With PBEsol, we obtain for Si: silicon with 2 Al and 1 P added, and 4 Si removed, in charge state −2, structure 8995c6 an energy referenced to the starting point of -0.15 eV.